* Pb4SSe3 [P4/mmm, tetragonal]: SCAN calculated electronic band gap 0.55 eV
* Ga2PSb (010) [Cm, monoclinic], 10.2 Å thick: MACE-MPA-0+D3(BJ) (machine-learned potential) surface energy per unit area 0.74 J/m^2
* TiPtAu, (001) thin film, slab thickness of about 8 Å, indexed in the ordered cell, Au atoms nearest the surface replaced with Zn: BEEF-vdW work function φ 4.45 eV
* Hf2TaS2Se4 [P3m1, trigonal], Se_S^{×} center (next to 3 Ta), vs. pure elements, 36 atoms/cell: rVV10 E_form 0.49 eV
* Ba2Cu6P3 [P-62m], (10-10) surface, 20.0 Å film: DFT-r2SCAN (remark: doubtful: the cells may differ in a second way, such as a distortion that only some of them made, so their differences needn't come from the stated change) surface energy per unit area 0.64 J/m^2
* alpha-MoB2 [P6/mmm]: DFT (LDA) electronic DOS in a window of about ±0.4 eV centered on the Fermi energy 0.491 states/eV per atom
* Cd4ZnSTeSe3 [C2, monoclinic]: DFT-r2SCAN ΔH_f -0.72 eV/atom
* Ag2Ga3Sn3 [C222, orthorhombic]: DFT-r2SCAN mean atomic volume 21.3 A^3/atom
* TaZn7 [Fm-3m, cubic], O_i^{×} center, supercell of 32 atoms, under tantalum-rich conditions: DFT-r2SCAN (remark: doubtful) E_form -0.03 eV
* LaPdGa2Al4 [P4/mmm], neutral Ga-on-Al antisite, 32-atom cell: TASK electronic DOS in a window of about ±0.4 eV centered on the Fermi energy 0.196 states/eV per atom
* YB (100) [Cmcm, orthorhombic], 8.8 Å thick: DFT (LDA) work function φ 4.01 eV
* Au5In [P4/mmm], Hg substituting for In, 1 in 4: DFT-r2SCAN electronic DOS in a window of about ±0.4 eV centered on the Fermi energy 0.308 states/eV per atom